At the r2SCAN+D3(BJ) level, Sr3Sc4O9 (space group R3) (remark: doubtful) shows a hole mass (harmonic mean over directions) of 3.286 m_e.